## polar orthorhombic (Pca21) ZrO2 with uncompensated vacancies on 3.12% of the O sites, (111) film at 0% biaxial strain, Zr32O62 cell, uniform polarization reversal with oxygen crossing the cation planes, through Pbcm
r2SCAN results
remark: the same calculation in r2SCAN+rVV10 missed its lab check; real films switch at far lower fields
E_c,int from the path's maximum slope, forward direction: 13.9 MV/cm
theoretical intrinsic coercivity from the steepest slope of the polarization-reversal path, backward: 13.8 MV/cm

## HfO2:Li (Pca2₁, 6.25% cation-site substitution, 4.69% of O sites vacant for charge balance), σ = 0, Hf30Li2O61 SQS (one configuration), homogeneous P reversal through P4_2/nmc
r2SCAN results
remark: the same calculation in r2SCAN+rVV10 missed its lab check; the tetragonal structure is distorted; real films switch at far lower fields
E_c,int from the path's maximum slope, forward direction: 9.8 MV/cm
theoretical intrinsic coercivity from the steepest slope of the polarization-reversal path, backward: 10.9 MV/cm

## wurtzite AlN with Ca on 16.7% of the cation sites and Zr on 16.7% of the cation sites, (0001) film at -2% biaxial strain, one quasi-random Al32Ca8Zr8N48 cell, uniform polarization reversal through the layered hexagonal structure
LDA results
remark: the same calculation in r2SCAN+rVV10 missed its lab check; real films switch at far lower fields
E_c,int from the path's maximum slope, forward direction: 33.2 MV/cm
theoretical intrinsic coercivity from the steepest slope of the polarization-reversal path, backward: 34.3 MV/cm

## polar orthorhombic (Pca21) Hf0.5Zr0.5O2 with Sn on 6.25% of the cation sites, film orientation (001), biaxial strain 0%, one Hf15Zr15Sn2O64 SQS, switching path: uniform, polar ↔ spacer layer swap
r2SCAN+rVV10 results
remark: this method missed its lab check; real films switch at far lower fields
E_c,int from the path's maximum slope, forward direction: 13.5 MV/cm
theoretical intrinsic coercivity from the steepest slope of the polarization-reversal path, backward: 13.3 MV/cm

## HfO2:In (Pca2₁, 6.25% cation-site substitution, 1.56% of O sites vacant for charge balance), film orientation (001), biaxial strain -2%, one Hf30In2O63 SQS, switching path: uniform, via Pbcm, oxygen through the cation planes
PBEsol results
remark: the same calculation in r2SCAN+rVV10 missed its lab check; real films switch at far lower fields
E_c,int from the path's maximum slope, forward direction: 23.3 MV/cm
theoretical intrinsic coercivity from the steepest slope of the polarization-reversal path, backward: 22.1 MV/cm

## polar orthorhombic ZrO2 (space group Pca2_1) with 12.5% of the cations replaced by Sc and 6.25% by Mo, fully relaxed, one Zr26Sc4Mo2O64 SQS, uniform shift-across (SA) switching path through Pbcm, O passing through the cation planes
r2SCAN+rVV10 results
remark: this method missed its lab check; real films switch at far lower fields
E_c,int from the path's maximum slope, forward direction: 14.7 MV/cm
theoretical intrinsic coercivity from the steepest slope of the polarization-reversal path, backward: 14.7 MV/cm

## wurtzite-type BeO with magnesium substituted on 4.17% of the cation sites, σ = 0, Be46Mg2O48 SQS (one configuration), homogeneous P reversal, wurtzite → h-BN-like → inverted wurtzite
LDA results
remark: the same calculation in r2SCAN+rVV10 missed its lab check; real films switch at far lower fields
E_c,int from the path's maximum slope, forward direction: 47.6 MV/cm
theoretical intrinsic coercivity from the steepest slope of the polarization-reversal path, backward: 47.5 MV/cm

## Al0.75Sc0.25N (wurtzite), Mg content 2.08% and Zr content 2.08% of cation sites, σ = 0, Al34Sc12ZrMgN48 SQS (one configuration), homogeneous P reversal, wurtzite → h-BN-like → inverted wurtzite
r2SCAN results
remark: the same calculation in r2SCAN+rVV10 missed its lab check; real films switch at far lower fields
E_c,int from the path's maximum slope, forward direction: 17.3 MV/cm
theoretical intrinsic coercivity from the steepest slope of the polarization-reversal path, backward: 16.3 MV/cm

## Hf0.5Zr0.5O2 in the polar orthorhombic Pca2_1 structure with La replacing 6.25% of the cations and O vacancies on 1.56% (compensating) and 3.12% (uncompensated) of the O sites, fully relaxed, one Hf15Zr15La2O61 SQS, uniform shift-across (SA) switching path through Pbcm, O passing through the cation planes
r2SCAN+rVV10 results
remark: this method missed its lab check; real films switch at far lower fields
E_c,int from the path's maximum slope, forward direction: 16.1 MV/cm
theoretical intrinsic coercivity from the steepest slope of the polarization-reversal path, backward: 14.6 MV/cm

## polar orthorhombic (Pca21) ZrO2, (011) film at +3% biaxial strain, uniform polarization reversal through the tetragonal structure
LDA results
remark: the same calculation in r2SCAN+rVV10 missed its lab check; the tetragonal structure is distorted; real films switch at far lower fields
E_c,int from the path's maximum slope, forward direction: 10.7 MV/cm
theoretical intrinsic coercivity from the steepest slope of the polarization-reversal path, backward: 10.7 MV/cm

## polar orthorhombic HfO2 (space group Pca2_1) with 6.25% of the cations replaced by La and 6.25% by Nb, film orientation (001), biaxial strain -2%, one Hf28La2Nb2O64 SQS, switching path: uniform, polar ↔ spacer layer swap
r2SCAN results
remark: the same calculation in r2SCAN+rVV10 missed its lab check; real films switch at far lower fields
E_c,int from the path's maximum slope, forward direction: 14.1 MV/cm
theoretical intrinsic coercivity from the steepest slope of the polarization-reversal path, backward: 14.6 MV/cm

## polar orthorhombic (Pca21) HfO2 with Ce on 12.5% of the cation sites, Hf28Ce4O64 SQS (one configuration), (111) film strained biaxially by +2%, collective polarization reversal, o-t-o path
LDA results
remark: the same calculation in r2SCAN+rVV10 missed its lab check; real films switch at far lower fields
E_c,int from the path's maximum slope, forward direction: 11.5 MV/cm
theoretical intrinsic coercivity from the steepest slope of the polarization-reversal path, backward: 10.5 MV/cm

## wurtzite-type ZnO with calcium substituted on 8.33% of the cation sites, (0001) thin film, in-plane biaxial strain -1%, one Zn44Ca4O48 quasirandom supercell, homogeneous ferroelectric switching along the path through the planar h-BN-like configuration
LDA results
remark: the same calculation in r2SCAN+rVV10 missed its lab check; real films switch at far lower fields
E_c,int from the path's maximum slope, forward direction: 34.3 MV/cm
theoretical intrinsic coercivity from the steepest slope of the polarization-reversal path, backward: 34.1 MV/cm

## ferroelectric Pca21-phase ZrO2 with uncompensated V_O (1.56% of O sites), (111) orientation, +2% equibiaxial strain, Zr32O63 simulation cell, homogeneous P reversal via polar/spacer layer role exchange
r2SCAN+rVV10 results
remark: this method missed its lab check; real films switch at far lower fields
E_c,int from the path's maximum slope, forward direction: 8.0 MV/cm
theoretical intrinsic coercivity from the steepest slope of the polarization-reversal path, backward: 6.3 MV/cm

## Hf0.5Zr0.5O2:Lu (Pca2₁, 6.25% cation-site substitution, 1.56% of O sites vacant for charge balance), film orientation (001), biaxial strain +2%, one Hf15Zr15Lu2O63 SQS, switching path: uniform, via Pbcm, oxygen through the cation planes
LDA results
remark: the same calculation in r2SCAN+rVV10 missed its lab check; real films switch at far lower fields
E_c,int from the path's maximum slope, forward direction: 16.9 MV/cm
theoretical intrinsic coercivity from the steepest slope of the polarization-reversal path, backward: 15.8 MV/cm

## wurtzite AlN with Ga on 12.5% of the cation sites and La on 12.5% of the cation sites, stress-free, one quasi-random Al36Ga6La6N48 cell, uniform polarization reversal through the layered hexagonal structure
r2SCAN results
remark: the same calculation in r2SCAN+rVV10 missed its lab check; real films switch at far lower fields
E_c,int from the path's maximum slope, forward direction: 32.1 MV/cm
theoretical intrinsic coercivity from the steepest slope of the polarization-reversal path, backward: 32.2 MV/cm